Simulation summary

When indium orthotantalate in #30 (temperature: 600 K) is calculated with r2SCAN meta-GGA, the a-axis lattice thermal conductivity is 5.8 W m-1 K-1, the κL along b is 5.4 W m-1 K-1 and the phonon thermal conductivity parallel to c is 4.4 W m-1 K-1. We ran r2SCAN meta-GGA on BaGd2PdO5 in #127 (temperature: 300 K) and found that its a-axis lattice thermal conductivity is 2.8 W m-1 K-1, its κL along b is 2.8 W m-1 K-1 and its phonon thermal conductivity parallel to c is 3.6 W m-1 K-1. We ran r2SCAN meta-GGA on yttrium disulfide in #12 (temperature: 300 K) and found that its κph is 8.2 W m-1 K-1, its κL (isotopically pure) is 8.2 W m-1 K-1, its lattice thermal conductivity at a grain size of 100 nm is 5.3 W m-1 K-1, its lattice heat diffusivity is 5.0 mm²/s, its isochoric heat capacity Cv is 1.63 MJ/(m³ K) and its mode-heat-capacity-weighted average anharmonic linewidth as a percentage of frequency is 1.3. When CdAlSbTe in #160 (temperature: 600 K) is calculated with r2SCAN+rVV10, the κph is 3.4 W m-1 K-1, the κL (isotopically pure) is 3.4 W m-1 K-1, the lattice thermal conductivity at a grain size of 100 nm is 2.2 W m-1 K-1, the lattice heat diffusivity is 2.6 mm²/s, the isochoric heat capacity Cv is 1.29 MJ/(m³ K) and the mode-heat-capacity-weighted average anharmonic linewidth as a percentage of frequency is 2.7. When PtP2S6 in C2 (at 600 K) is calculated with r2SCAN+rVV10, the κph is 5.2 W m-1 K-1, the κL (isotopically pure) is 5.2 W m-1 K-1, the lattice thermal conductivity at a grain size of 100 nm is 3.1 W m-1 K-1, the lattice heat diffusivity is 2.7 mm²/s, the isochoric heat capacity Cv is 1.90 MJ/(m³ K) and the mode-heat-capacity-weighted average anharmonic linewidth as a percentage of frequency is 1.6. We ran r2SCAN meta-GGA on Pd2Al in #62 (temperature: 600 K) (remark: metallic, and in good metals electrons carry most of the heat; the lattice part leaves out scattering by electrons, so may be too high) and found that its a-axis lattice thermal conductivity is 1.6 W m-1 K-1, its κL along b is 1.9 W m-1 K-1 and its phonon thermal conductivity parallel to c is 1.7 W m-1 K-1. We ran r2SCAN meta-GGA on RbScO2 in #194 (temperature: 600 K) and found that its κph is 4.3 W m-1 K-1, its κL (isotopically pure) is 4.3 W m-1 K-1, its lattice thermal conductivity at a grain size of 100 nm is 3.5 W m-1 K-1, its lattice heat diffusivity is 1.6 mm²/s, its isochoric heat capacity Cv is 2.70 MJ/(m³ K) and its mode-heat-capacity-weighted average anharmonic linewidth as a percentage of frequency is 5.6. We ran r2SCAN meta-GGA on InGa2N3 in Cc (at 300 K) and found that its κph is 65 W m-1 K-1, its κL (isotopically pure) is 69 W m-1 K-1, its lattice thermal conductivity at a grain size of 100 nm is 22 W m-1 K-1, its lattice heat diffusivity is 27 mm²/s, its isochoric heat capacity Cv is 2.40 MJ/(m³ K) and its mode-heat-capacity-weighted average anharmonic linewidth as a percentage of frequency is 0.24. When Ca2(AsO4)Cl in #57 (temperature: 600 K) is calculated with r2SCAN meta-GGA, the κph is 1.4 W m-1 K-1, the κL (isotopically pure) is 1.4 W m-1 K-1, the lattice thermal conductivity at a grain size of 100 nm is 1.4 W m-1 K-1, the lattice heat diffusivity is 0.57 mm²/s, the isochoric heat capacity Cv is 2.49 MJ/(m³ K) and the mode-heat-capacity-weighted average anharmonic linewidth as a percentage of frequency is 6.0. When Ca5N2Se2 in #12 (temperature: 300 K) is calculated with r2SCAN meta-GGA, the a-axis lattice thermal conductivity is 2.1 W m-1 K-1, the κL along b is 2.2 W m-1 K-1 and the phonon thermal conductivity parallel to c is 2.0 W m-1 K-1. We ran r2SCAN meta-GGA on Sr2Mg(BO3)2 in #12 (temperature: 300 K) and found that its κph is 4.5 W m-1 K-1, its κL (isotopically pure) is 4.6 W m-1 K-1, its lattice thermal conductivity at a grain size of 100 nm is 3.4 W m-1 K-1, its lattice heat diffusivity is 1.8 mm²/s, its isochoric heat capacity Cv is 2.48 MJ/(m³ K) and its mode-heat-capacity-weighted average anharmonic linewidth as a percentage of frequency is 2.2. We ran r2SCAN meta-GGA on monoclinic hafnium(IV) oxide (temperature: 600 K) and found that its κph is 6.0 W m-1 K-1, its κL (isotopically pure) is 6.0 W m-1 K-1, its lattice thermal conductivity at a grain size of 100 nm is 4.8 W m-1 K-1, its lattice heat diffusivity is 1.8 mm²/s, its isochoric heat capacity Cv is 3.31 MJ/(m³ K) and its mode-heat-capacity-weighted average anharmonic linewidth as a percentage of frequency is 3.2. When Cu3TaTeSe2S in #8 (temperature: 600 K) is calculated with r2SCAN meta-GGA, the κph is 2.1 W m-1 K-1, the κL (isotopically pure) is 2.1 W m-1 K-1, the lattice thermal conductivity at a grain size of 100 nm is 1.4 W m-1 K-1, the lattice heat diffusivity is 1.2 mm²/s, the isochoric heat capacity Cv is 1.76 MJ/(m³ K) and the mode-heat-capacity-weighted average anharmonic linewidth as a percentage of frequency is 5.9. We ran r2SCAN+U on Mn15O20Br6 in #225 (temperature: 600 K) (remark: These force constants put the top of the spectrum at 667 cm⁻¹, where frozen waves give 708, so the fit is doubtful) and found that its κph is 2.9 W m-1 K-1, its κL (isotopically pure) is 2.9 W m-1 K-1, its lattice thermal conductivity at a grain size of 100 nm is 2.3 W m-1 K-1, its lattice heat diffusivity is 1.0 mm²/s, its isochoric heat capacity Cv is 2.84 MJ/(m³ K) and its mode-heat-capacity-weighted average anharmonic linewidth as a percentage of frequency is 3.0. When post-perovskite CaPtO3 (temperature: 300 K) is calculated with r2SCAN meta-GGA, the a-axis lattice thermal conductivity is 47 W m-1 K-1, the κL along b is 12 W m-1 K-1 and the phonon thermal conductivity parallel to c is 22 W m-1 K-1. When ZnAl2SeS3 in #1 (temperature: 300 K) is calculated with r2SCAN meta-GGA, the κph is 12 W m-1 K-1, the κL (isotopically pure) is 12 W m-1 K-1, the lattice thermal conductivity at a grain size of 100 nm is 4.9 W m-1 K-1, the lattice heat diffusivity is 7.0 mm²/s, the isochoric heat capacity Cv is 1.66 MJ/(m³ K) and the mode-heat-capacity-weighted average anharmonic linewidth as a percentage of frequency is 0.89. We ran r2SCAN meta-GGA on Ca2CuCoN2 in #47 (temperature: 600 K) and found that its κph is 8.5 W m-1 K-1, its κL (isotopically pure) is 8.5 W m-1 K-1, its lattice thermal conductivity at a grain size of 100 nm is 7.2 W m-1 K-1, its lattice heat diffusivity is 3.2 mm²/s, its isochoric heat capacity Cv is 2.61 MJ/(m³ K) and its mode-heat-capacity-weighted average anharmonic linewidth as a percentage of frequency is 3.0. We ran r2SCAN meta-GGA on La2OSe2 in #14 (temperature: 600 K) and found that its a-axis lattice thermal conductivity is 1.1 W m-1 K-1, its κL along b is 1.4 W m-1 K-1 and its phonon thermal conductivity parallel to c is 1.3 W m-1 K-1. When NiSiF6 in R-3 (at 300 K) is calculated with r2SCAN+U, the a-axis lattice thermal conductivity is 8.4 W m-1 K-1, the κL along b is 8.4 W m-1 K-1 and the phonon thermal conductivity parallel to c is 11 W m-1 K-1. We ran r2SCAN meta-GGA on MgAl10O16 in #160 (temperature: 600 K) and found that its κph is 11 W m-1 K-1, its κL (isotopically pure) is 11 W m-1 K-1, its lattice thermal conductivity at a grain size of 100 nm is 8.3 W m-1 K-1, its lattice heat diffusivity is 2.9 mm²/s, its isochoric heat capacity Cv is 3.93 MJ/(m³ K) and its mode-heat-capacity-weighted average anharmonic linewidth as a percentage of frequency is 1.9. When In2CrVO6 in #146 (temperature: 300 K) is calculated with r2SCAN+U, the κph is 11 W m-1 K-1, the κL (isotopically pure) is 11 W m-1 K-1, the lattice thermal conductivity at a grain size of 100 nm is 5.9 W m-1 K-1, the lattice heat diffusivity is 3.7 mm²/s, the isochoric heat capacity Cv is 2.86 MJ/(m³ K) and the mode-heat-capacity-weighted average anharmonic linewidth as a percentage of frequency is 1.7. When BaCaAgBi in #216 (temperature: 300 K) is calculated with r2SCAN+rVV10, the κph is 0.68 W m-1 K-1, the κL (isotopically pure) is 0.69 W m-1 K-1, the lattice thermal conductivity at a grain size of 100 nm is 0.56 W m-1 K-1, the lattice heat diffusivity is 0.54 mm²/s, the isochoric heat capacity Cv is 1.27 MJ/(m³ K) and the mode-heat-capacity-weighted average anharmonic linewidth as a percentage of frequency is 4.9. When FeSeS in #31 (temperature: 600 K) is calculated with r2SCAN meta-GGA, the κph is 14 W m-1 K-1, the κL (isotopically pure) is 14 W m-1 K-1, the lattice thermal conductivity at a grain size of 100 nm is 10 W m-1 K-1, the lattice heat diffusivity is 5.1 mm²/s, the isochoric heat capacity Cv is 2.67 MJ/(m³ K) and the mode-heat-capacity-weighted average anharmonic linewidth as a percentage of frequency is 0.59. When LiSr2Fe2N3 in C2/c (at 300 K) is calculated with r2SCAN meta-GGA, the a-axis lattice thermal conductivity is 5.8 W m-1 K-1, the κL along b is 5.3 W m-1 K-1 and the phonon thermal conductivity parallel to c is 5.1 W m-1 K-1.